Formula; Case; Functional; Remark; Result
CH3CH(CH3)O overlayer on C54 TiSi2(131) (mixed Si/Ti termination, a < b < c); surface cell area 1.11 nm²; rev-vdW-DF2; "not checked against measurements; the surface itself rearranges; at best metastable in rev-vdW-DF2; a forced packing, past saturation; may be far too high, as forms that rebuild the surface were set aside"; mean formation energy per adsorbate (7.2 per nm², against CH4(g), H2O(g) and H2(g)) 2.10 eV
adlayer of Cp on Si-terminated hexagonal MoSi2(10-11); surface cell area 1.78 nm²; RPBE//rev-vdW-DF2; not checked against measurements; "mean formation energy per adsorbate (0.6 per nm², against CH4(g) and H2(g)) 6.69 eV; mean formation energy per adsorbate (1.7 per nm², against CH4(g) and H2(g)) 7.07 eV"
rhodium adatoms on the (211) face of rhodium; surface cell area 1.07 nm²; r2SCAN+rVV10//rev-vdW-DF2; "not checked against measurements; the slab's lower magnetic state isn't used"; "mean formation energy per adsorbate (0.9 per nm², against Rh(s)) 0.39 eV; mean formation energy per adsorbate (5.6 per nm², against Rh(s)) 0.02 eV; mean formation energy per adsorbate (11.2 per nm², against Rh(s)) 0.02 eV; mean formation energy per adsorbate (16.9 per nm², against Rh(s)) 0.02 eV"
ruthenium (0001) surface with adsorbed CH3C; surface cell area 1.02 nm²; r2SCAN+rVV10//rev-vdW-DF2; -; "mean formation energy per adsorbate (1.0 per nm², against CH4(g) and H2(g)) 0.89 eV; mean formation energy per adsorbate (2.9 per nm², against CH4(g) and H2(g)) 0.94 eV; mean formation energy per adsorbate (3.9 per nm², against CH4(g) and H2(g)) 0.97 eV; mean formation energy per adsorbate (5.9 per nm², against CH4(g) and H2(g)) 1.05 eV; mean formation energy per adsorbate (6.9 per nm², against CH4(g) and H2(g)) 1.08 eV; mean formation energy per adsorbate (7.9 per nm², against CH4(g) and H2(g)) 1.11 eV"
molybdenum (110) surface with adsorbed BH; surface cell area 1.12 nm²; RPBE//rev-vdW-DF2; lies above a mixture of thinner and denser layers in rev-vdW-DF2; "mean formation energy per adsorbate (2.7 per nm², against BH3(g) and H2(g)) -1.63 eV; mean formation energy per adsorbate (15.2 per nm², against BH3(g) and H2(g)) -1.47 eV"
C5H5 adsorbate layer on CoSi2(110) terminated by both Co and Si; surface cell area 1.21 nm²; r2SCAN+rVV10//rev-vdW-DF2; "not checked against measurements; a forced packing, past saturation"; mean formation energy per adsorbate (4.9 per nm², against CH4(g) and H2(g)) 6.98 eV
CHC-covered Ni/Si-terminated NiSi(111); surface cell area 1.16 nm²; r2SCAN+rVV10//rev-vdW-DF2; "not checked against measurements; the surface itself rearranges"; mean formation energy per adsorbate (10.4 per nm², against CH4(g) and H2(g)) 4.06 eV
OH/θ-CuAl2(001), Al-terminated surface; surface cell area 1.46 nm²; optB88-vdW//rev-vdW-DF2; "not checked against measurements; the surface itself rearranges; may be far too high, as forms that rebuild the surface were set aside"; "mean formation energy per adsorbate (13.7 per nm², against H2O(g) and H2(g)) -1.69 eV; mean formation energy per adsorbate (15.1 per nm², against H2O(g) and H2(g)) -1.64 eV"